AlAu2Sr2 (C2/m, monoclinic) was studied in r²SCAN, where its formation energy equals -0.70 eV per atom.

Ba2PuO3N (Immm) was studied in r²SCAN, where its formation energy equals -2.62 eV per atom.